formula & symmetry & case & method & average screening contribution to the Te 3d5/2 shift [eV] \\
\hline
In2Te3Tl2 & R-3m & element: Te & DFT-r2SCAN & 0.45 \\
Al2SnTe4 & R-3m & element: Te & DFT-r2SCAN & 0.85 \\